Computed values

SCAN gives Ge3O8Pb [C2/m, monoclinic] (-0.8% uniaxial strain along [010]) an effective mass of electrons of 0.19 m_0.

r2SCAN predicts that SrSn4Se4S [Immm] (remark: doubtful: the gap is so narrow that the bands may be inverted) has an effective mass of electrons of 0.14 m_0.

WC gives KNbO3 [Pm-3m] (at 8 GPa) an effective mass of electrons of 0.37 m_0.

SG4 predicts that InGa4P2As3 [Imm2] (-1% uniaxial strain along [010]) has an effective mass of electrons of 0.05 m_0.

HSE06+D3 gives chlorine azide (N3Cl) [Cmc21, orthorhombic] (at 4 GPa) an effective mass of electrons of 1.10 m_0.

HISS predicts that C8H8OS2 [P-1, triclinic] (+1.5% biaxial strain in the (001) plane, other dimensions held) has an effective mass of electrons of 4.12 m_0.

PBEsol gives Ga3Al2P4Sb [Imm2] (+4.5% biaxial strain in the (001) plane) an effective mass of electrons of 0.18 m_0.

r2SCAN predicts that Al3As3InP [Amm2, orthorhombic] has an effective mass of electrons of 0.33 m_0.

PBEsol gives Br3MnTl [Pm-3m, cubic] (on the lattice of TlMnCl3) (remark: doubtful) an effective mass of electrons of 0.68 m_0.

LDA gives B2 strontium sulphide an effective mass of electrons of 0.35 m_0.

PBEsol predicts that GeO8Zr3 [I-42m, tetragonal] (at 1.5 GPa) has an effective mass of electrons of 1.23 m_0.

rev-vdW-DF2 gives elemental fluorine (F) [I-43m, cubic] an effective mass of electrons of 1.91 m_0.